Simulation summary

LiEuAs (Pnma) by DFT-r2SCAN -> formation enthalpy -1.21 eV/atom